First-principles data

a Zr₃Ag/HfO₂ stack was studied in r2SCAN with HSE06 band edges (remark: a learned potential made the glass; doubtful), where its hole barrier equals 4.34 eV.

R-3m Ti8C5(0001) on R-3m Bi2Se3(0001) was studied in r2SCAN+rVV10 with HSE06 band edges (remark: this method failed a lab check: a barrier's change between two metals on one substrate), where its hole barrier equals 1.09 eV.